{"formula": "bulk solid Mn2(CO)10", "case": "crystalline molecular solid, C2/c symmetry, primitive-cell Z = 2", "xc": "r2SCAN-D4//rev-vdW-DF2", "remark": "the same calculation in rev-vdW-DF2 missed its lab check on differences between like compounds; melting and decomposition are ignored; this method overstates metal-organics' vapor pressures, on average over tenfold", "log10 vapour pressure (Pa) at -50 °C": -2.9, "log10 vapour pressure (Pa) at 0 °C": 0.7, "log10 vapour pressure (Pa) at 25 °C": 2.0, "log10 vapour pressure (Pa) at 50 °C": 3.1, "T_sub(P_vap = 1 Torr) [K]": 301}
{"formula": "the gas-phase oxidative addition PtCl2(CO) + Si2H6 → Pt(SiH3)2Cl2(CO)", "xc": "PW6B95-D3(BJ)//ωB97X-D3(BJ)", "remark": "the same calculation in ωB97M-V missed its lab check on transition metals' reaction enthalpies; a species has a lower, rearranged form", "enthalpy change of the reaction at 298 K [kJ/mol]": -167.7}
{"formula": "H_i defect in amorphous Ga-Zn oxide, cation ratio Ga:Zn = 1:1", "case": "H attached to both Ga (1.63 Å) and Zn (2.19 Å), 2.50 Å from the closest O, charge state q = -1", "xc": "r²SCAN", "remark": "a learned potential made the glass; this method's wavenumbers just missed their lab check", "frequency of the highest harmonic H mode [1/cm]": 1616, "QTAIM charge of H [e]": -0.47}
{"formula": "amorphous SiO2 with 4.1 OH per nm²", "case": "C atom (in C4H12N, which has no bond to the surface; bonded to 3 H and C; 2.6 Å above the adsorbate-free surface's top heavy atom) of reacted HNEt2 (turned into C4H12N (with H from the slab, with no bond to the surface)), coverage 0.69 per nm²", "xc": "HSE06 ΔSCF on r2SCAN+rVV10 geometries", "remark": "its lab check passed, but had no case like this; one small patch, and a learned potential made the glass; the surface is metastable, as it has a lower form; other products may be lower", "EB(C 1s) (adsorbate-free surface E_vac = 0, calibrated to one experimental line) [eV]": 291.34}
{"formula": "amorphous InGaZnO_x (In/Ga/Zn molar ratio 4/1/1)", "case": "O atom (bonded to 1 In and 2 Zn; 3.40 Å from the defect) at an O vacancy (charge 0; the missing O was bonded to 2 In, 1 Ga and 1 Zn; nearest metals Ga at 1.3 Å, In at 2.0 Å, In at 2.4 Å, Zn at 2.5 Å and In at 3.5 Å)", "xc": "HSE06 on r2SCAN geometries", "remark": "such values missed their lab check; a learned potential made the glass", "¹⁷O QCC (C_Q) [MHz]": -0.94}
{"formula": "β-Si3N4(0001) with 6.0 NH2 and 6.0 NH per nm²", "case": "N atom (in C2H7GaN; bonded to 2 H and Ga; accepting 2 H bonds from N, donating an H bond to N) of the adsorbed product of the step N-GaEt2* + NH3 → N-GaEt(NH2)* + C2H6 (earlier: GaEt3 binds at N-H and loses Et as C2H6), coverage 0.67 per nm²", "xc": "r2SCAN ΔSCF on r2SCAN+rVV10 geometries", "remark": "not checked against measurements; the product may have lower forms", "N 1s core-level shift with respect to N bound to 3 H atoms in gaseous NH3 [eV]": -4.30, "N 1s binding-energy shift excluding final-state relaxation, relative to N coordinated to 3 H in gaseous NH3 [eV]": -1.50, "N 1s final-state shift (screening part only) vs. N bonded to 3 H in NH3(g) [eV]": -2.80}
{"formula": "near-interface V_N, SiO2 on the polar faces of GaN", "case": "1.3 Å into the GaN from interface 1, the Ga face, (0001), of GaN against SiO2, total charge +1, reaction: the N vacancy + H2 → 2 H on its cations", "xc": "HISS", "remark": "one path at one site in one model; not checked against measurements", "ETS − EIS [eV]": 1.48, "reverse barrier [eV]": 2.22, "reaction energy, ΔE [eV]": -0.74}
{"formula": "gaseous N(OH)", "case": "name: hydroxonitrogen", "xc": "PBE0-D3(BJ)//ωB97X-D3(BJ)", "remark": "not checked against measurements", "IE_v [eV]": 10.59, "adiabatic ionization energy [eV]": 9.89}
{"formula": "free-standing Hf0.5Zr0.5O2 slab (parent phase: monoclinic P21/c, orientation: (-111), cation layers: 5)", "case": "Hf and Zr on alternating planes, each surface covered with 3 HCl per 44 Å² cell", "xc": "r2SCAN+rVV10", "remark": "not checked against measurements; sensitive to the arrangement of H; the k-mesh can miss a band edge", "mean ionization potential (IP) of the top and bottom surfaces [eV]": 8.09, "electron affinity referenced to the mean vacuum level of the two surfaces [eV]": 4.45, "calculated E_gap (counting any surface states) [eV]": 3.65}
{"formula": "free-standing puckered SnSe ML with Zn at one Sn site", "xc": "rev-vdW-DF2", "remark": "one charge is never the lowest in HSE06 (negative U); such values missed their lab check", "(0/-) charge transition level above the VBM [eV]": 1.30, "(0/-) charge transition level below the CBM [eV]": -0.29, "ε(0/-1) − E_vac [eV]": -3.24, "(-/2-) charge transition level above the VBM [eV]": 1.26, "(-/2-) charge transition level below the CBM [eV]": -0.25, "ε(-1/-2) − E_vac [eV]": -3.27}
{"formula": "wurtzite ZnO", "sg": "P63mc", "case": "Ta on Zn's site, charge +3, no free-carrier scattering, 1e20 defects/cm³", "xc": "r2SCAN + T-matrix and Boltzmann transport", "remark": "this method missed its lab check on dopants that give free carriers; the defect's scattering is probably a little low; the longest shear waves are probably too slow", "mean defect scattering rate of 0.5 THz phonons [ns⁻¹]": 2.0, "mean defect scattering rate of 1 THz phonons [ns⁻¹]": 61}
{"formula": "polar orthorhombic (Pca21) Hf0.5Zr0.5O2 with Te on 3.12% of the cation sites", "case": "zero stress, single Zr16Hf15TeO64 SQS, homogeneous polarization switching via Pbcm, O ions crossing the cation planes", "xc": "r²SCAN", "remark": "not checked against measurements", "ferroelectric switching energy barrier [meV per formula unit]": 165.3, "E_reversed − E_initial (dopants fixed in place) [meV per formula unit]": 0.5, "Ps = ΔP/2 along the c axis [μC/cm2]": 70.1}
{"formula": "Pt atom inserted into amorphous Ti42C17N41", "case": "initially placed in the largest voids and relaxed, averaged over sites", "xc": "PBEsol on r2SCAN geometries", "remark": "not checked against measurements; a learned potential made the glass; the glass settled further at some sites", "formation energy in the Pt-rich limit (bulk Pt reference) [eV]": 0.17}
{"formula": "O vacancy–F complex near the amorphous Al2O3/bixbyite In2O3(001) interface", "case": "site in bixbyite In2O3, depth 7.3 Å, origin at interface 1", "xc": "HSE", "remark": "one site in one model", "total spin magnetic moment (q = +1) [μB]": 0.00, "nearest-neighbor distance of the F atom, to In, charge state +1 [Å]": 2.217, "IAO charge of the F atom, charge state +1 [e]": -0.50}
{"formula": "HfO2:Y,Sc (P21/c monoclinic), Y on 6.25% and Sc on 6.25% of cation sites, compensating vacancies on 3.12% of O sites", "case": "fully relaxed Hf28Y2Sc2O62 supercell, one special quasi-random structure", "xc": "r2SCAN+rVV10", "cell angle beta [deg]": 99.1, "average volume per cation [Å^3]": 34.65}
{"formula": "polar orthorhombic ZrO2 (space group Pca2_1) with 6.25% of the cations replaced by Y and 6.25% by Nb", "case": "ε_biax = 0%, (001) film, one Zr28Y2Nb2O64 SQS, monodomain, axes: 1 long, 3 along P (P = 0 in fluorite)", "xc": "r²SCAN", "remark": "not checked against measurements", "piezoelectric stress constant e33 [C m⁻²]": -1.59, "piezoelectric stress constant e31 [C m⁻²]": -2.21, "piezoelectric stress constant e32 [C m⁻²]": -2.00, "piezoelectric stress constant e15 [C m⁻²]": -0.33, "piezoelectric stress constant e24 [C m⁻²]": 0.80}
{"formula": "bare RuAl(110)", "case": "C atom (bonded to 3 H and O; C-O 1.40 Å) of intact adsorbed Ti(OMe)4, coverage 1.00 per nm²", "xc": "r2SCAN on r2SCAN+rVV10 geometries", "Bader atomic charge q(C) in the electronic ground state [e]": 0.53, "Bader charge on C in the core-hole state, including the charge of the hole [e]": -0.55, "screening electrons gained by the adsorbate with the core hole (Bader count, which overstates charge transfer)": 0.52}
{"formula": "aqueous [Ga(C2H3N3)(OH)(H2O)4]²⁺", "case": "octahedral, singlet, ligand bound by 1 ring N, protonated at ring N; ligand, in any protonation state: 1,2,4-triazole", "xc": "B3LYP-D4/C-PCM with no outer waters", "Ga–N(ring) bond length [Å]": 2.038, "Ga–OH bond length [Å]": 1.852, "distance from Ga to the nearest coordinated water oxygen [Å]": 2.051, "d_max(Ga–OH2) [Å]": 2.077}
{"formula": "InP", "case": "gallium-for-phosphorus substitution (Ga(P)), charge -2, atom: P with 4 In at 2.53 to 2.60 Å, 4.2 Å from the defect", "xc": "r²SCAN", "ground-state q_Bader(P) [e]": -0.84, "shift in the QTAIM atomic charge of P from its value in the defect-free crystal [e]": 0.00}
{"formula": "reaction CH3C* + O* → CH2C* + OH* on the Co(0001) surface", "xc": "RPBE//rev-vdW-DF2", "reaction barrier referenced to the separately adsorbed reactants [eV]": 1.43}
{"formula": "low-density a-InGaZnO4 (ρ = 4.75 g/cm³)", "case": "Ga atom (bonded to 4 O; 3.57 Å from the defect) at interstitial H (charge -1; as H on metal; nearest metals Ga at 1.6 Å, In at 2.6 Å, Zn at 2.7 Å, In at 3.4 Å and Ga at 3.6 Å)", "xc": "r²SCAN", "remark": "not checked against measurements; a learned potential made the glass; usually not the lowest form at this charge; without the cell's charged background, about 0.2 eV higher per unit of positive charge; with the core hole its sign may differ", "Ga 1s binding energy shift without final-state effects, relative to the Ga average in the defect-free film [eV]": -0.04, "initial-state contribution to the Ga 1s binding energy shift, referenced to the same atom with no defect present [eV]": 0.14}
{"formula": "a-MoO3 surface (4.1 OH nm⁻²) representing the native oxide of molybdenum", "case": "reaction Hf(NMe2)4 → Hf(NMe2)3* + NMe2* (Hf(NMe2)4 = tetrakis(dimethylamido)hafnium), 1.46 nm² supercell", "xc": "HSE06-D3(BJ)//r2SCAN+rVV10", "remark": "r2SCAN+rVV10 missed its lab check on barriers; an electron probably moves on adsorption; from a constrained structure, not a true saddle; one patch of a glass that a learned potential made", "Ea from the adsorbed state [eV]": 1.35}
{"formula": "amorphous HfO2 surface with an F coverage of 6.7 nm⁻²", "case": "etch step *HfF5 + HCl(g) → *HfF5-Cl + H (on 1 O) (HCl splitting its H-Cl bond), at a site where one Hf atom starts bonded to F at 1.89, F at 2.06, F at 2.09, F at 2.15, F at 2.16, O at 1.96 Å, 1.19 nm² cell", "xc": "r2SCAN+rVV10", "remark": "one patch of a glass that a learned potential made; one site of one small amorphous model; the surface is metastable, as it has a lower form", "Hf-Cl separation at the saddle point (bond formed in the reaction) [Å]": 2.87, "r(Cl-H) at the TS, bond broken [Å]": 1.43, "ω_imag at the TS, lower bound on its absolute value [1/cm]": 172}
{"formula": "removal of one hydrogen atom from a free CF3CF=CH2 molecule to leave CF3CFCH", "case": "parent molecule: 2,3,3,3-tetrafluoropropene", "xc": "r2SCAN-D4//ωB97X-D3(BJ)", "remark": "not checked against measurements", "BDE(0 K) [eV]": 4.71}